First-principles data

| Compound | System | Functional | Remark | Segregation energy from a substitutional site in bulk HfO2 (negative if bound) (most stable site) [eV] |
|---|---|---|---|---|
| Al_Hf at the (100) twin boundary in monoclinic HfO$_{2}$ | in charge state -1, with 1.10 nm² of boundary area per solute atom | DD-PBE0 | not checked against measurements; no finite-size charge correction | -0.07 |